First-principles data

Compound & System & Method & Remark & Result \\
\hline
slab model of the orthorhombic Pca21 HfO2 (001) surface (free-standing, 8 cation layers) & polar axis c, with 1 × (OH⁻ added on the positive face and H⁺ added on the negative face) per 26 Å² cell & PBEsol on r2SCAN+rVV10 geometries & not checked against measurements & surface energy (mean of both faces, relative to the crystal and free H2O at 0 K) 1.27 J/m2; energy relative to the bulk monoclinic (P21/c) phase and free H2O at 0 K 319.1 meV per cation; energy of the crystal that it was cut from relative to the bulk monoclinic (P21/c) phase 60.0 meV per cation \\
slab model of the orthorhombic Pca21 Hf0.5Zr0.5O2 (101) surface (free-standing, 8 cation layers) & polar axis c, Hf and Zr in alternate planes, with 1 × (O replaced by N on the positive face and O replaced by F on the negative face) per 37 Å² cell & LDA on r2SCAN+rVV10 geometries & not checked against measurements & surface energy (mean of both faces, relative to the crystal and free HF and NH3 and H2O at 0 K) 2.04 J/m2; energy relative to the bulk monoclinic (P21/c) phase and free HF and NH3 and H2O at 0 K 630.3 meV per cation; energy of the crystal that it was cut from relative to the bulk monoclinic (P21/c) phase 43.3 meV per cation; energy change from the bare film (per pair of charges put on the faces, taking up HF and NH3 and giving off H2O, negative if favorable) -0.053 eV; vacuum level at the polarization's positive face minus that at its negative face -0.61 eV \\
free-standing (111) slab of monoclinic (P21/c) ZrO2 with 5 cation layers & with 3 NH3 taken up on each face per 49 Å² cell & r2SCAN on r2SCAN+rVV10 geometries & not checked against measurements & surface energy (mean of both faces, relative to the crystal and free NH3 at 0 K) 0.40 J/m2; energy relative to the bulk monoclinic (P21/c) phase and free NH3 at 0 K 124.0 meV per cation; energy change from the bare film (per NH3 taken up, negative if favorable) -0.965 eV \\